Computed values

According to PBEsol ΔSCF on r²SCAN+rVV10 geometries, an In atom (in C2H6In; bonded to 2 C, and to Ge of the surface) of reacted InMe3 (split into C2H6In (on Ge) and CH3 (on Ge)) on Ge(100)-(2×1) with two H atoms per dimer, one at each end (coverage 0.78 per nm²) (remark: its lab check passed, but had no case like this; its calibration, in a metal, may not carry over; other products may be lower) has a BE(In 3d5/2) relative to E_vac of the surface prior to adsorption (single-line experimental calibration) of 449.22 eV.
According to HSE06 ΔSCF on r²SCAN+rVV10 geometries, a surface In atom (bonded to 5 O, and to O of the adsorbate; 1.2 Å below the adsorbate-free surface's top heavy atom; In-O 2.10 to 2.34 Å, In-adsorbate O 2.33 Å) beside intact adsorbed HCOOH on hydroxylated bixbyite In2O3(111) surface with 3.4 bridging OH groups per nm² (coverage 0.56 per nm²) (remark: its calibration, in a metal, may not carry over; at best metastable, as a reacted form is lower) has a BE(In 3d5/2) relative to E_vac of the surface prior to adsorption (single-line experimental calibration) of 448.40 eV.
According to RPBE ΔSCF on r²SCAN+rVV10 geometries, an In atom (in C2H6In; bonded to 2 C, and to 3 Pt of the surface) of the adsorbed product of the step InMe3 → InMe2* + Me* on bare (111)-oriented platinum surface (coverage 0.94 per nm²) (remark: its lab check passed, but had no case like this; the program warned about the relaxation's electronic state; its calibration, in a metal, may not carry over; the product may have lower forms) has a binding energy of the In 3d5/2 photoemission line (zero at the Fermi level, calibrated using one measured line) of 443.37 eV.
At the r²SCAN ΔSCF on r²SCAN+rVV10 geometries level, a surface In atom (bonded to 3 P, and to O of the adsorbate; 0.5 Å below the adsorbate-free surface's top heavy atom; one of 2 alike) beside intact adsorbed MoO2Cl2 on InP(110) (clean surface) (coverage 0.68 per nm²) (remark: its lab check passed, but had no case like this; its calibration, in a metal, may not carry over) shows a BE(In 3d5/2) relative to E_vac of the surface prior to adsorption (single-line experimental calibration) of 449.28 eV.